{"formula": "Rb3Re2NCl10", "sg": "I4/mmm", "xc": "r²SCAN+rVV10", "hole effective mass in the ab plane [m_e]": 13, "mh* along c [m_e]": 14}
{"formula": "Au4 Ca1 La1 Mg2", "sg": "P4/mmm, no. 123", "xc": "r2SCAN meta-GGA", "interband part of Im ε(ω) at a photon energy of 3 eV": 5.2, "interband part of Im ε(ω) at a photon energy of 5 eV": 5.9}
{"formula": "C2 Nb4 S1 Sb1", "sg": "P-6m2, no. 187", "xc": "r2SCAN meta-GGA", "electric field gradient Vzz at S [×10²¹ V/m²]": 2.57, "S quadrupolar asymmetry parameter ηQ": 0.00, "magnitude of e²qQ/h at the S site [MHz]": 4.31, "highest ν_NQR(S) [MHz]": 2.15}
{"formula": "As4 Hf1 Sc2 Y1", "sg": "P2/m, no. 10", "xc": "r2SCAN meta-GGA", "V/N [A^3/atom]": 21.2}
{"formula": "Mn2 Pt9 Sb1", "sg": "P4/mmm, no. 123", "xc": "r2SCAN meta-GGA", "electric field gradient Vzz at Mn [×10²¹ V/m²]": -0.12, "Mn quadrupolar asymmetry parameter ηQ": 0.00, "magnitude of e²qQ/h at the Mn site [MHz]": 0.945, "highest ν_NQR(Mn) [MHz]": 0.283, "electric field gradient Vzz at Sb [×10²¹ V/m²]": 5.12, "Sb quadrupolar asymmetry parameter ηQ": 0.00}
{"formula": "Mo1 Pd1", "sg": "Pmma, no. 51", "xc": "r2SCAN meta-GGA", "avg. Bader charge (Mo) [e]": 0.61, "avg. Bader charge (Pd) [e]": -0.61}
{"formula": "Ga16 Hf6 Ni7", "sg": "Fm-3m, no. 225", "xc": "r2SCAN meta-GGA", "N(EF) [per eV per atom]": 0.30}
{"formula": "Se3 Sn4 Te1", "sg": "Pm, no. 6", "xc": "r²SCAN+rVV10", "46 component of the elastic stiffness tensor in Voigt notation [GPa]": 0.7}
{"formula": "C18H20CuN6O14", "sg": "P-1, no. 2", "xc": "r²SCAN+rVV10", "effective electron mass at 5° to the c direction [m_e]": 3.2, "electron effective mass me* at 17° to [110] [m_e]": 8.4, "effective mass of conduction electrons along a direction inclined 19° to the reciprocal lattice vector a* [m_e]": 24}
{"formula": "C19H18N2O", "sg": "P-1, no. 2", "xc": "r²SCAN+rVV10", "C 2p orbital occupancy per atom": 2.8, "centre of gravity of the occupied C 2p states with respect to the top of the valence band [eV]": -5.14, "H 1s orbital occupancy per atom": 0.7, "centre of gravity of the occupied H 1s states with respect to the top of the valence band [eV]": -5.83, "O 2p orbital occupancy per atom": 4.4, "centre of gravity of the occupied O 2p states with respect to the top of the valence band [eV]": -4.95}
{"formula": "C8H12O2", "sg": "P-1, no. 2", "xc": "r²SCAN+rVV10", "conduction-band density-of-states effective mass [m_e]": 11, "conduction-band effective DOS at 300 K [cm^-3]": 8.9e+20, "energy offset of the second conduction band from the first [eV]": 0.42, "hole effective mass [m_e]": 11, "valence-band density-of-states effective mass [m_e]": 11, "effective density of states in the valence band at 300 K [cm^-3]": 9.7e+20}
{"formula": "Cr1 Fe7", "sg": "Fm-3m, no. 225", "xc": "r2SCAN meta-GGA", "density [g/cm3]": 7.56}
{"formula": "La5 Ru1 Si2", "sg": "Pbam, no. 55", "xc": "r2SCAN meta-GGA", "N(EF) [per eV per atom]": 0.84}
{"formula": "RbLa2CuS4", "sg": "Cmcm", "xc": "r²SCAN+rVV10", "electric field gradient Vzz at Rb [×10²¹ V/m²]": -1.78, "Rb quadrupolar asymmetry parameter ηQ": 0.19, "magnitude of e²qQ/h at the Rb site [MHz]": 5.75, "highest ν_NQR(Rb) [MHz]": 2.89, "electric field gradient Vzz at La [×10²¹ V/m²]": 1.70, "La quadrupolar asymmetry parameter ηQ": 0.13}
{"formula": "Cl3 La4 N1 S3", "sg": "P63mc, no. 186", "xc": "HSE06 hybrid DFT", "calculated band gap [eV]": 4.05}
{"formula": "La4 N2 S3", "sg": "C2/m, no. 12", "xc": "r²SCAN+rVV10", "S 3p orbital occupancy per atom": 4.7, "centre of gravity of the occupied S 3p states with respect to the top of the valence band [eV]": -2.04}
{"formula": "Hf2 K3 Na1 Se6", "sg": "C2/m, no. 12", "xc": "r²SCAN+rVV10", "energy separation ΔE to the next valence band [eV]": 0.00}
{"formula": "Ga2 O8 V3", "sg": "C2/c, no. 15", "xc": "r²SCAN+U", "avg. Bader charge (Ga) [e]": 1.95, "avg. Bader charge (V) [e]": 2.05, "avg. Bader charge (O) [e]": -1.26}
{"formula": "Ca1 Pt10 Sr1", "sg": "Pmmm, no. 47", "xc": "r2SCAN meta-GGA", "G-modulus [GPa]": 76.5, "E [GPa]": 201, "Poisson's ratio": 0.31, "density [g/cm3]": 15.6, "bulk modulus B [GPa]": 177, "Ranganathan–Ostoja-Starzewski anisotropy index": 0.18}
{"formula": "Cs4NaCd3F12", "sg": "Im-3m", "xc": "r2SCAN meta-GGA", "Cd quadrupolar asymmetry parameter ηQ": 0.00}
{"formula": "Sn2 Sr1 Te3", "sg": "Immm, no. 71", "xc": "r²SCAN+rVV10", "dNN(Sn–Te) [Å]": 3.18, "dNN(Sr–Te) [Å]": 3.22}
{"formula": "Ca2 O6 Ti1 V1", "sg": "C2/m, no. 12", "xc": "r²SCAN+U", "46 component of the elastic stiffness tensor in Voigt notation [GPa]": 8.4}
{"formula": "Nb3 V1 W4", "sg": "P4/mmm, no. 123", "xc": "r2SCAN meta-GGA", "calculated fundamental gap including spin–orbit effects [eV]": 0.00}
{"formula": "Al4 Tc1", "sg": "Cm, no. 8", "xc": "r2SCAN meta-GGA", "Tc 4d orbital occupancy per atom": 6.5, "DOS-weighted average of E − EF over occupied Tc 4d states [eV]": -2.70, "Al 3p orbital occupancy per atom": 2.1, "DOS-weighted average of E − EF over occupied Al 3p states [eV]": -4.43}
{"formula": "B2 Mg1 Ni3", "sg": "P6422, no. 181", "xc": "r2SCAN meta-GGA", "400–700 nm absorption cross section per volume of a sphere in water in the small-particle limit [μm²/μm³]": 18, "700–1350 nm absorption cross section per volume of a sphere in water in the small-particle limit [μm²/μm³]": 5.6}
{"formula": "Al1 Hf2 Zr3", "sg": "Pmc21, no. 26", "xc": "r2SCAN meta-GGA", "worst-axis resistivity scaling figure of merit ρ0 × λ [×10⁻¹⁶ Ω m²]": 25.9}
{"formula": "Fe3 Mn2 O24 P6 Ti1", "sg": "P1, no. 1", "xc": "r²SCAN+U", "Mn 3d orbital occupancy per atom": 5.0, "centre of gravity of the occupied Mn 3d states with respect to the top of the valence band [eV]": -3.06, "Fe 3d orbital occupancy per atom": 5.6, "centre of gravity of the occupied Fe 3d states with respect to the top of the valence band [eV]": -6.18, "Ti 3d orbital occupancy per atom": 1.9, "centre of gravity of the occupied Ti 3d states with respect to the top of the valence band [eV]": -4.66}
{"formula": "Br6 Ir1 Rb1 Tl2", "sg": "Pmmn, no. 59", "xc": "r²SCAN+rVV10", "average Bader volume per Rb atom [Å3]": 28.7, "average Bader volume per Tl atom [Å3]": 33.5, "average Bader volume per Ir atom [Å3]": 16.1, "average Bader volume per Br atom [Å3]": 34.5}
{"formula": "As1 Ce2 Te3", "sg": "P-4m2, no. 115", "xc": "r²SCAN+rVV10", "dNN(As–Te) [Å]": 3.07, "dNN(Ce–Te) [Å]": 3.21}
{"formula": "Ir4 Ni1 W3", "sg": "I4/mmm, no. 139", "case": "193Ir nuclear gamma resonance (NGR) spectrum", "xc": "r2SCAN meta-GGA", "Ir Mössbauer isomer shift with respect to iridium metal [mm/s]": 0.77}
{"formula": "Ca2Cu2Al", "sg": "Immm", "xc": "r2SCAN meta-GGA", "width of the hyperbolic region [eV]": 0.00, "⟨ε2^inter⟩ (800–2500 nm)": 47}
{"formula": "Br1 Ca1 H1 S1", "sg": "P63mc, no. 186", "xc": "r²SCAN+rVV10", "electric field gradient Vzz at Br [×10²¹ V/m²]": -4.32, "Br quadrupolar asymmetry parameter ηQ": 0.00, "magnitude of e²qQ/h at the Br site [MHz]": 32.2, "highest ν_NQR(Br) [MHz]": 16.1}